Task: estimate the r2SCAN result for LiCaCuSiS₄ in I4̄.
Answer: maximum thickness-extensional electromechanical coupling k_t² 3.7 %, maximum longitudinal piezoelectric coefficient d_33 12.1 pC/N, maximum longitudinal piezoelectric constant e_33 0.61 C/m², maximum effective transverse piezoelectric coefficient e31,f 1.12 C/m², piezoelectric voltage coefficient g_33 along the direction of its maximum 101.5 mV m/N and maximum energy harvesting figure of merit e31,f²/ε 9.6 GPa